{"formula": "CdAl2 intermetallic", "case": "slab model of the (100) surface, ~7 Å thick ({110} of the parent cubic lattice), outermost Cd replaced by Zn", "xc": "DFT-PBE", "DOS within ~0.2 eV of E_F [states/eV per atom]": 0.410}
{"formula": "PdSe2", "sg": "Pa-3", "case": "(010) surface, 9.5 Å film", "xc": "DFT-PBE", "DOS within ~0.2 eV of E_F [states/eV per atom]": 0.409}
{"formula": "Nb2W2Mo", "sg": "C2/m", "case": "(100) surface, 19.4 Å film", "xc": "DFT-PBE", "DOS within ~0.2 eV of E_F [states/eV per atom]": 0.576}
{"formula": "MnP-type palladium monosilicide (010)", "case": "thickness t = 3.4 Å", "xc": "DFT-PBE", "DOS within ~0.2 eV of E_F [states/eV per atom]": 0.457}
{"formula": "tantalum iridium silicide TaIrSi", "sg": "Pnma", "case": "(010) face, thickness t = 3.8 Å", "xc": "DFT-r2SCAN", "DOS within ~0.2 eV of E_F [states/eV per atom]": 0.733}
{"formula": "CuO", "sg": "P42/mmc", "xc": "DFT-PBE", "DOS within ~0.2 eV of E_F [states/eV per atom]": 0.549, "avg. Fermi velocity v_F [10⁵ m/s]": 3.020}
{"formula": "platinum copper oxide PtCuO2", "sg": "Pmna", "case": "(110) face, thickness t = 8.2 Å", "xc": "DFT-r2SCAN", "DOS within ~0.2 eV of E_F [states/eV per atom]": 0.594}
{"formula": "Sc2Bi2As3I3", "sg": "C2/m", "case": "freestanding sheet, 1-layer-thick film", "xc": "PBE+D3(BJ)", "DOS within ~0.2 eV of E_F [states/eV per atom]": 0.134}
{"formula": "Au", "sg": "Fm-3m", "case": "(311) surface, 3.7 Å film", "xc": "r2SCAN+D4", "DOS within ~0.2 eV of E_F [states/eV per atom]": 0.355}
{"formula": "calcium manganese cobalt phosphide CaMnCoP2", "sg": "I-4m2", "case": "(100) face, thickness t = 3.8 Å", "xc": "rev-vdW-DF2", "remark": "doubtful", "DOS within ~0.2 eV of E_F [states/eV per atom]": 1.233}
{"formula": "hafnium nickel silicide HfNi2Si2", "sg": "I4/mmm", "xc": "revPBE", "DOS within ~0.2 eV of E_F [states/eV per atom]": 0.549}
{"formula": "titanium", "case": "slab model of the (0001) surface, ca. 12 Å thick", "xc": "vdW-DF-cx", "DOS within ~0.2 eV of E_F [states/eV per atom]": 1.430}
{"formula": "NiFe", "case": "(101) film, about 10 Å thick, with Mn for the outermost Fe", "xc": "DFT (LDA)", "DOS within ~0.2 eV of E_F [states/eV per atom]": 1.050, "spin polarization P close to the Fermi level [%]": -12.99, "maximum spin magnetic moment on a single atom [μ_B]": 2.902}
{"formula": "Zr2InC MAX phase (10-10)", "sg": "P6_3/mmc", "case": "thickness t = 8.7 Å", "xc": "DFT-PBEsol", "DOS within ~0.2 eV of E_F [states/eV per atom]": 0.691}
{"formula": "body-centered cubic molybdenum", "xc": "optB86b-vdW", "DOS within ~0.2 eV of E_F [states/eV per atom]": 0.640, "avg. Fermi velocity v_F [10⁵ m/s]": 7.811}
{"formula": "orthorhombic MnP", "sg": "Pnma", "case": "(100) surface, 10.4 Å film", "xc": "DFT-PBE", "DOS within ~0.2 eV of E_F [states/eV per atom]": 0.647, "spin polarization P close to the Fermi level [%]": -12.81, "maximum spin magnetic moment on a single atom [μ_B]": 2.432}